Ir(hfac)(CO) + H2O → IrH(hfac)(OH)(CO) (gas phase, oxidative addition), hfac: hexafluoroacetylacetonate; PBE0-D3(BJ)//ωB97X-D3(BJ) (remark: the same calculation in ωB97M-V missed its lab check on activation energies); activation enthalpy ΔH‡ at 298 K for the singlet pathway from isolated reactants: -54.7 kJ/mol
the gas-phase oxidative addition Rh(Me-amd)(CO)2 + PH3 → RhH(Me-amd)(PH2)(CO)2, Me-amd: N,N'-dimethylacetamidinate; r2SCAN-D4//ωB97X-D3(BJ) (remark: the same calculation in ωB97M-V missed its lab check on activation energies); activation enthalpy ΔH‡ at 298 K for the singlet pathway from isolated reactants: 47.3 kJ/mol
the gas-phase addition WOF4 + SiH3N(CH3)2 → W(N(CH3)2)(SiH3O)F4; PW6B95-D3(BJ)//ωB97X-D3(BJ) (remark: not checked against measurements); activation enthalpy ΔH‡ at 298 K for the singlet pathway from isolated reactants: 14.6 kJ/mol
abstraction Al(CH3)2Cl(g) + NH2(g) → Al(CH2)(CH3)Cl(g) + NH3(g); CCSD(T)//ωB97X-D3(BJ) (remark: the same calculation in ωB97M-V missed its lab check on activation energies); ΔH‡(298 K) relative to separated reactants on the doublet surface: -33.0 kJ/mol
the gas-phase oxidative addition Rh(C2H4)(acac) + HF → RhH(C2H4)(acac)F, acac: acetylacetonate; PW6B95-D3(BJ)//ωB97X-D3(BJ) (remark: the same calculation in ωB97M-V missed its lab check on activation energies); activation enthalpy ΔH‡ at 298 K for the singlet pathway from isolated reactants: 13.1 kJ/mol
MoBr4 + CH3CH2I → Mo(C2H5)Br4I (gas phase, oxidative addition); ωB97M-V//ωB97X-D3(BJ) (ωB97X-V for some structures) (remark: this method missed its lab check on activation energies; spin-contaminated; backside and radical paths weren't searched); activation enthalpy ΔH‡ at 298 K for the singlet pathway from isolated reactants: 180.1 kJ/mol
SiH2ClCH3 + Al(CH3)3 → SiH2(CH3)2 + Al(CH3)2Cl (gas-phase ligand exchange); ωB97M-V//ωB97X-D3(BJ) (remark: not checked against measurements); activation enthalpy ΔH‡ at 298 K for the singlet pathway from isolated reactants: 71.6 kJ/mol
protonolysis reaction SiH2Br2(g) + H2(g) → SiH3Br(g) + HBr(g); PW6B95-D3(BJ)//ωB97X-D3(BJ) (remark: the same calculation in ωB97M-V missed its lab check on activation energies); activation enthalpy ΔH‡ at 298 K for the singlet pathway from isolated reactants: 201.0 kJ/mol
gas-phase protolysis Ru(MeCp)2 + N2H4 → Ru(NH2NH)(MeCp) + MeCpH, MeCpH: 1-methylcyclopentadiene; r2SCAN-D4//ωB97X-D3(BJ) (remark: the same calculation in ωB97M-V missed its lab check on activation energies; the saddle lies below the separated products; part of the path wasn't followed, so the barrier may be higher); activation enthalpy ΔH‡ at 298 K for the singlet pathway from isolated reactants: 159.2 kJ/mol
the gas-phase protolysis RhCl3 + H2O2 → Rh(OOH)Cl2 + HCl; ωB97M-V//ωB97X-D3(BJ) (remark: this method missed its lab check on activation energies; the saddle lies below the separated products; a ground state's spin is unsure); activation enthalpy ΔH‡ at 298 K for the singlet pathway from isolated reactants: -39.2 kJ/mol
gas-phase abstraction Cu(P(CH3)3)(acac) + OH → Cu(P(CH2)(CH3)2)(acac) + H2O, acac: acetylacetonate; ωB97M-V//ωB97X-D3(BJ) (remark: this method missed its lab check on activation energies); ΔH‡(298 K) relative to separated reactants on the doublet surface: -63.0 kJ/mol
the gas-phase protolysis Co(EtCp)2 + HI → Co(EtCp)I + EtCpH, EtCpH: 1-ethylcyclopentadiene; r2SCAN-D4//ωB97X-D3(BJ) (remark: the same calculation in ωB97M-V missed its lab check on activation energies); ΔH‡ for the quartet channel at T = 298 K referenced to the isolated reactants: 86.3 kJ/mol
VCl4 + SiH2Cl2 → VHCl3 + SiHCl3 (gas-phase ligand exchange); PBE0-D3(BJ)//ωB97X-D3(BJ) (remark: not checked against measurements); ΔH‡(298 K) relative to separated reactants on the doublet surface: 83.7 kJ/mol
gas-phase metathesis [CoCl2(tmeda)] + SiH(CH3)3 → [CoHCl(tmeda)] + SiCl(CH3)3, tmeda: tetramethylethylenediamine; PBE0-D3(BJ)//ωB97X-D3(BJ) (remark: not checked against measurements); ΔH‡ for the quartet channel at T = 298 K referenced to the isolated reactants: 93.5 kJ/mol
WH3(O)Cl + SiH4 → WH4(O) + SiH3Cl (gas-phase ligand exchange); r2SCAN-D4//ωB97X-D3(BJ) (remark: not checked against measurements; the saddle lies below the separated products); activation enthalpy ΔH‡ at 298 K for the singlet pathway from isolated reactants: 65.3 kJ/mol
Co(CO)3 + CH3OH → CoH(CH3O)(CO)3 (gas phase, oxidative addition); ωB97M-V//ωB97X-D3(BJ) (remark: this method missed its lab check on activation energies); ΔH‡(298 K) relative to separated reactants on the doublet surface: 94.0 kJ/mol
protonolysis reaction SiBr2Cl2(g) + HCl(g) → SiBrCl3(g) + HBr(g); ωB97M-V//ωB97X-D3(BJ) (remark: this method missed its lab check on activation energies); activation enthalpy ΔH‡ at 298 K for the singlet pathway from isolated reactants: 163.7 kJ/mol
IrCl3 + H2O → IrH(OH)Cl3 (gas phase, oxidative addition); CCSD(T)//ωB97X-D3(BJ) (remark: the same calculation in ωB97M-V missed its lab check on activation energies; strong spin-orbit coupling is left out; its basis overbinds saddles with such heavy atoms, so the barrier is probably too low); Δ‡H at 298 K (triplet PES, referenced to separated reactants): 56.4 kJ/mol
gas-phase protolysis TaCp(CO)4 + CH3OH → Ta(CH3O)(CO)4 + CpH; r2SCAN-D4//ωB97X-D3(BJ) (remark: the same calculation in ωB97M-V missed its lab check on activation energies; the saddle lies below the separated products); activation enthalpy ΔH‡ at 298 K for the singlet pathway from isolated reactants: 84.9 kJ/mol
the gas-phase protolysis In(CH3)F2 + HF → InF3 + CH4; CCSD(T)//ωB97X-D3(BJ) (remark: the same calculation in ωB97M-V missed its lab check on activation energies; its basis overbinds saddles with such heavy atoms, so the barrier is probably too low); activation enthalpy ΔH‡ at 298 K for the singlet pathway from isolated reactants: 61.5 kJ/mol
the gas-phase protolysis Ga(CH3)3 + CH3CH2OH → Ga(CH3CH2O)(CH3)2 + CH4; PBE0-D3(BJ)//ωB97X-D3(BJ) (remark: the same calculation in ωB97M-V missed its lab check on activation energies); activation enthalpy ΔH‡ at 298 K for the singlet pathway from isolated reactants: 22.9 kJ/mol
protonolysis reaction HfFI3(g) + HI(g) → HfI4(g) + HF(g); r2SCAN-D4//ωB97X-D3(BJ) (remark: the same calculation in ωB97M-V missed its lab check on activation energies; the saddle lies below the separated products); activation enthalpy ΔH‡ at 298 K for the singlet pathway from isolated reactants: 36.8 kJ/mol
gas-phase oxygen transfer Ru(CH3)Cp(CO) + N2O → RuO(CH3)Cp(CO) + N2; PW6B95-D3(BJ)//ωB97X-D3(BJ) (remark: the same calculation in ωB97M-V missed its lab check on activation energies; spin-contaminated; a far lower saddle may exist); activation enthalpy ΔH‡ at 298 K for the singlet pathway from isolated reactants: 52.4 kJ/mol
RhH(CO)4 + In(CH3)3 → Rh(CH3)(CO)4 + InH(CH3)2 (gas-phase ligand exchange); r2SCAN-D4//ωB97X-D3(BJ) (remark: not checked against measurements; a far lower saddle may exist); activation enthalpy ΔH‡ at 298 K for the singlet pathway from isolated reactants: 165.4 kJ/mol
the gas-phase protolysis Pt(CH3)CpCl2 + HCl → PtCpCl3 + CH4; PBE0-D3(BJ)//ωB97X-D3(BJ) (remark: the same calculation in ωB97M-V missed its lab check on activation energies); activation enthalpy ΔH‡ at 298 K for the singlet pathway from isolated reactants: 155.5 kJ/mol
gas-phase abstraction Ru(MeCp)2 + NH2 → Ru(cyclo[C(CH2)CHCHCHCH])(MeCp) + NH3; PW6B95-D3(BJ)//ωB97X-D3(BJ) (remark: the same calculation in ωB97M-V missed its lab check on activation energies); ΔH‡(298 K) relative to separated reactants on the doublet surface: 17.3 kJ/mol
gas-phase reaction HfCpCl3 + Si(NH2)(OSiH3)3 → Hf(NHSi(OSiH3)3)CpCl2 + HCl, second reactant: a molecular model of an amino group on oxide; surface modeled: silicon oxynitride; r2SCAN-D4//ωB97X-D3(BJ) (remark: not checked against measurements; the saddle lies below the separated products; another of the model's groups binds in the highest saddle, which may lie too low); activation enthalpy ΔH‡ at 298 K for the singlet pathway from isolated reactants: 33.1 kJ/mol
gas-phase ligand exchange MoH2(EtCp)2 + SiH2Cl2 → MoH(EtCp)2Cl + SiH3Cl; PW6B95-D3(BJ)//ωB97X-D3(BJ) (remark: not checked against measurements); activation enthalpy ΔH‡ at 298 K for the singlet pathway from isolated reactants: 103.2 kJ/mol
the gas-phase ligand exchange Ti(CH3)Cl3 + AlCl3 → TiCl4 + Al(CH3)Cl2; ωB97M-V//ωB97X-D3(BJ) (remark: not checked against measurements); activation enthalpy ΔH‡ at 298 K for the singlet pathway from isolated reactants: 0.5 kJ/mol
gas-phase insertion WH2Cp2 + GeH2 → WH(GeH3)Cp2; ωB97M-V//ωB97X-D3(BJ) (remark: this method missed its lab check on activation energies); activation enthalpy ΔH‡ at 298 K for the singlet pathway from isolated reactants: -28.3 kJ/mol
the gas-phase abstraction Rh(EtCp)(CO)2 + OH → Rh(cyclo[C(CH2CH2)CHCHCHCH])(CO)2 + H2O; PW6B95-D3(BJ)//ωB97X-D3(BJ) (remark: the same calculation in ωB97M-V missed its lab check on activation energies); ΔH‡(298 K) relative to separated reactants on the doublet surface: -14.8 kJ/mol
the gas-phase protolysis Nb(CH3)3Cl2 + HI → Nb(CH3)2Cl2I + CH4; ωB97M-V//ωB97X-D3(BJ) (remark: this method missed its lab check on activation energies); activation enthalpy ΔH‡ at 298 K for the singlet pathway from isolated reactants: 40.4 kJ/mol